RPBE//r2SCAN+rVV10 predicts that the reaction Si2H6(g) → Si2H5* + H* (dissociative adsorption; Si2H5 goes to the Sn atom and H to the Ge atom) at neighbouring atoms of two dimers in one row (bare Ge and bare Sn) on clean germanium (001) surface with a 2×1 reconstruction (2.56 nm² cell) (remark: r2SCAN+rVV10 missed its lab check on barriers) has an activation barrier (from the adsorbed state) of 0.55 eV, a transition-state energy (relative to the separated reactants) of 0.96 eV, a reverse barrier of 1.17 eV and an overall barrier (largest rise from any state to a later one) of 0.96 eV.
r2SCAN+rVV10//PBE0-D3(BJ) gives the gas-phase reaction cyclo[C(C(CH2)(CH3))CHCHC(CH3)CHCH] → cyclo[C(C(CH2)(CH3))CHCHC(CH2)CHCH] + H (remark: not checked against measurements) a reaction enthalpy at 298 K of 346.0 kJ/mol.
ωB97M-V//ωB97X-D3(BJ) gives the gas-phase dissociation RhCp(CO)(OH2)⁻ (in loosely held pieces) → Rh(CO)(OH2)⁻ + Cp (remark: not checked against measurements) a dissociation energy at 0 K of 3.12 eV.
r2SCAN+rVV10 predicts that XeF2 adsorbed on a free sheet of graphene (coverage 0.77 per nm², intact) has a shortest nonbonded distance from adsorbate Xe to surface C of 3.62 Å and a largest change in Xe-F bond length on adsorption of 0.005 Å.
RPBE//rev-vdW-DF2 predicts that Ir(C2H4) adsorbed on Ir(111) already carrying 9.7 Zn adatoms per square nanometre (1.03 nm² cell) (remark: the same calculation in rev-vdW-DF2 missed its lab check on clean surfaces) has a formation energy (against Ir(s), CH4(g) and H2(g)) of 1.86 eV and a change in adsorption energy from the clean surface (positive if weaker) of -0.63 eV.
scalar-relativistic r2SCAN gives an isolated pair of neutral Zn and Ge atoms (lowest electronic state found, classical scattering by the repulsive part of the potential, Ge striking Zn at rest, by laboratory energy) (remark: not checked against measurements) a nuclear stopping cross section (at 211 eV) of 383 eV Å², a nuclear stopping cross section (at 633 eV) of 734 eV Å², a nuclear stopping cross section (at 2111 eV) of 1340 eV Å² and a nuclear stopping cross section (at 6333 eV) of 2040 eV Å².
B2GP-PLYP-D3(BJ)//ωB97X-D3(BJ) gives the splitting of a free GeH3(CF3) molecule into neutral GeH2(CF3) and H fragments (remark: not checked against measurements) a bond dissociation energy at 0 K of 3.56 eV.
PBEsol + dilute-defect thermodynamics predicts that IrAl (space group No. 221) (0.2 at.% excess Al) (remark: the same calculation in r2SCAN missed its lab check on diffusion in compounds; pairs of vacancies form at almost no cost in this crystal) has an effective activation energy at 300 °C of diffusion by the Al vacancy, formation plus migration of 2.66 eV, an effective activation energy at 300 °C of diffusion by the Ir vacancy, formation plus migration of 4.55 eV, an effective activation energy at 300 °C of diffusion by the Al antisite-vacancy pair, formation plus migration of 6.42 eV, an effective activation energy at 300 °C of diffusion by the Ir antisite-vacancy pair, formation plus migration of 5.07 eV and an effective activation energy at 300 °C of diffusion by the Ir interstitial, formation plus migration of 8.39 eV.
RPBE//r2SCAN+rVV10 gives the reaction butanal → C4H7O* + H* (by C-H scission) on bare (0001) face of ruthenium (1.01 nm² cell) (remark: r2SCAN+rVV10 missed its lab check on barriers) an activation barrier (from the adsorbed state) of 0.32 eV and a transition-state energy (relative to the separated reactants) of 0.32 eV.
HSE06+rVV10 on r2SCAN+rVV10 geometries gives single Bi atom on free-standing monolayer 1H-WSe2 with one Se of the top layer substituted by O (remark: the same calculation in r2SCAN+rVV10 missed its lab check) a binding energy (at its deepest site, against the free atom, positive if bound) of 0.50 eV, an energy relative to the free atom (at the transition state for passing through) of 5.27 eV, an energy relative to an adatom on the pristine sheet (at its deepest site) of -0.15 eV and an energy relative to an adatom on the pristine sheet (at the transition state for passing through) of 5.61 eV.
TASK predicts that A15 Mo3Sn (remark: not checked against measurements) has a product ρλ of resistivity and mean free path (constant mean free path) of 9.81 ×10⁻¹⁶ Ω m².
DD-PBE0 gives low-density amorphous InGaZnO4 (4.75 g/cm³) with one O atom replaced by Cl (at an O site originally bonded to Ga at 1.88 Å, Zn at 2.01 Å, In at 2.26 Å, In at 2.45 Å) (remark: a learned potential made the glass; not checked against measurements; one site in one model) a reaction energy of filling the O vacancy (negative if favourable) (from ½Cl2, charge 0 when empty and +1 when filled, Fermi level at the conduction band minimum) of -1.61 eV and a reaction energy of filling the O vacancy (negative if favourable) (from ½Cl2, charge +2 when empty and +1 when filled, Fermi level at the conduction band minimum) of -3.02 eV.
ωB97X-D3(BJ) predicts that the gas-phase formation of WH(O)F3 and SiH3SiH2F from WOF4 and Si2H6 via ligand exchange has a W-H distance (new bond in the first product) of 1.71 Å, a W-H Mayer bond order (new bond in the first product) of 0.94, a Hirshfeld charge on the W in the first product of 0.90 e, a Si-F distance (new bond in the second product) of 1.61 Å, a Si-F Mayer bond order (new bond in the second product) of 1.06 and a Hirshfeld charge on the Si at the reaction site in the second product of 0.33 e.
ωB97M-V//ωB97X-D3(BJ) gives IrCl2⁻ formation by electron attachment to gas-phase IrHCl2 with loss of a neutral hydrogen atom (remark: not checked against measurements) a thermochemical threshold energy at 0 K of -0.43 eV.
CCSD(T)//PBE0-D3(BJ) gives the gas-phase reaction SbH2(NiPr2) → SbH + HNiPr2 (remark: not checked against measurements) a reaction enthalpy at 298 K of 62.3 kJ/mol.
a collision-limit estimate on CCSD(T)//PBE0-D3(BJ) gives the gas-phase reaction ZrF4(PH3) → ZrF4 + PH3 (remark: not checked against measurements) a log10 of an upper bound on the high-pressure rate constant in s⁻¹ (200 °C) of 12.2 and a log10 of an upper bound on the high-pressure rate constant in s⁻¹ (300 °C) of 13.0.
RPBE gives L12 ScIr3 (space group Pm-3m) a lattice constant a of 3.965 Å.
LC-ωPBE-D3(BJ)/SMD//B3LYP-D4 gives the Si(SiH3)F2-H + HO2⁻ reaction (aqueous Si-H oxidation, cluster model of Si) (3 further explicit waters, etchant at 1 mol/L, multistep oxidation) (remark: this method missed its lab check) a Gibbs energy of the reactant complex relative to the separated reactants (25 °C) of 20.4 kJ/mol, a Gibbs energy of the intermediate relative to the separated reactants (adduct, 25 °C) of -44.8 kJ/mol, a Gibbs energy of the second transition state relative to the separated reactants (H-O forms, Si-H breaks, O-O breaks and H transfer, 25 °C) of 44.3 kJ/mol and a Gibbs energy of the product complex relative to the separated reactants (25 °C) of -499.6 kJ/mol.
PBEsol + Boltzmann transport with a constant relaxation time predicts that Sc5Si3 (space group No. 193) (r2SCAN structure) (remark: the same calculation in r2SCAN missed its lab check on Hall coefficients for a constant mean free path) has an ordinary weak-field Hall coefficient at 295 K (negative if electron-like) (field along a) of -11.8 ×10⁻¹⁰ m³/C, an ordinary weak-field Hall coefficient at 295 K (negative if electron-like) (field along c) of -9.63 ×10⁻¹⁰ m³/C and an ordinary weak-field Hall coefficient at 295 K (negative if electron-like) (averaged over directions) of -11.1 ×10⁻¹⁰ m³/C.
r²SCAN predicts that an O atom (of a hydroxyl; neighbours Ga at 1.82 Å (which has 4 O), Ga at 1.97 Å (6 O); H at 0.979 Å; 0.98 Å from the defect) at interstitial H (charge +1; as a hydroxyl; nearest metals Ga at 2.3 Å, Ga at 2.4 Å, Ga at 2.5 Å, Ga at 2.5 Å and Ga at 3.1 Å) in amorphous gallium zinc oxide with an atomic Ga:Zn ratio of 5:1 (remark: such values missed their lab check; a learned potential made the glass) has a quadrupole coupling C_Q of ¹⁷O of -5.93 MHz and a field-gradient asymmetry η of 0.75.
PBEsol at r2SCAN's lattice gives a nearest-neighbor C_{Si}–N_{i} pair in elemental silicon-I (charge -1, Cs symmetry, local vibrational mode: the 3rd highest of 5) a harmonic wavenumber (64-site cell, one k-point) of 639 cm-1.
r2SCAN on r2SCAN+rVV10 geometries predicts that a surface O atom (bonded to H and 2 Al, and to Zr of the adsorbate; level with the adsorbate-free surface's top heavy atom) beside the adsorbed product of the step O-H* + O-ZrCl3* → (O)2ZrCl2* + HCl (earlier: ZrCl4 binds at O-H and loses Cl as HCl) on hydroxylated α-Al2O3(0001), with 15.3 bridging OH per nm² (coverage 0.73 per nm²) (remark: the product may have lower forms) has a Bader charge of O (ground state) of -1.49 e and a Bader charge of O (with the core hole, counting its charge) of -1.07 e.
HISS predicts that the point defect As_{N} in β-trisilicon tetranitride (on the N site with 3 Si neighbours at a mean 1.74 Å, net spin 0 μB at charge -2 and 1 μB at charge -3) (remark: it has rearranged away from the named sites; one charge is never the lowest (negative U); such values missed their lab check) has a vertical photoionization energy (electron release from charge -3) of 1.75 eV and a vertical emission energy if radiative (hole capture at charge -3) of 4.87 eV.
rev-vdW-DF2//r2SCAN+rVV10 predicts that an inhibitor layer of aniline (bound by aniline → C6H6N* + H*, opening a bond of the surface) on dried amorphous SiO2 surface exposing strained Si sites (free OH density 1.4 nm⁻²) (1.45 nm² cell) (remark: r2SCAN+rVV10 missed its lab check on layers' densities and losses; one more molecule would fit; one patch of a glass that a learned potential made; sensitive to the site; the slab has a lower form) has a reaction energy per added molecule (from 0.7 to 1.4 per nm²) of -1.52 eV and a reaction energy per added molecule (from 1.4 to 2.1 per nm²) of -0.91 eV.